Computed values

r²SCAN shifted to the HSE06 gap run on Mg2GaO2(BO3) in Pbam finished: direct absorption edge (α = 1 μm⁻¹) = 6.25 eV, calculated absorption onset relative to the band gap = 0.17 eV, direct absorption edge (α = 10 μm⁻¹) = 7.20 eV, absorption coefficient at 589 nm from direct transitions = 0.00 per μm, ideal solar cell efficiency for a 0.5 μm thick absorber with direct absorption only = 0.0 %
r²SCAN+rVV10 run on La4BiSb2Te in P2/m finished: bulk resistivity times mean free path along the axis where the product is largest = 35.6 ×10⁻¹⁶ Ω m²
r2SCAN run on Sr2MgSn8 in P4/mmm finished: average partial charge on strontium by Bader partitioning = 1.31 e, average partial charge on magnesium by Bader partitioning = 1.54 e, average partial charge on tin by Bader partitioning = -0.52 e
r²SCAN shifted to the HSE06 gap run on defect chalcopyrite zinc selenogallate finished: static refractive index n(0) = 2.57, high-frequency dielectric constant = 6.62, refractive index n (λ = 589 nm) = 2.78, optical birefringence (λ → ∞) = 0.007, birefringence value (Δn) at λ = 589 nm = 0.011, direct absorption edge (α = 1 μm⁻¹) = 2.55 eV